- Cs3Ca2PaO6 [C2/m, No. 12]: r²SCAN b-axis hole mass mh,b 2.7 m_e, hole effective mass mh* at 8° from the (001) normal 3.1 m_e, hole effective mass at 8° from the a axis 8.0 m_e
- K2UI2Br4 [C2/m, No. 12]: r2SCAN+U closest U–Br contact distance 2.78 angstrom, closest U–I contact distance 3.04 angstrom, closest K–Br contact distance 3.41 angstrom
- Hf2Mn5B4 [Fmmm, No. 69]: r²SCAN N(EF) with SOC 0.46 per eV per atom, atomization energy per atom with SOC 5.17 eV atom⁻¹
- Pd8In2Sb [C2/m]: r²SCAN ε″ (interband, 3 eV) 9.7, ε″ (interband, 5 eV) 6.2